Computed values

CdMg₃S₂Te₂ [No. 6], under biaxial strain of -1.5% in the (001) plane; r2SCAN; d_max from Te to its first coordination shell 2.798 Å; lattice strain perpendicular to the (001) planes 1.125 %
KBaSb [No. 216]; B1WC; calculated VBM–CBM gap 1.84 eV
Pb₃Zn₂Se₅ [No. 160]; rVV10; mean atomic volume 28.6 A^3/atom
WMo [Cmme]; PBEsol (remark: without LO-TO splitting); highest Γ-point phonon frequency 257 cm⁻¹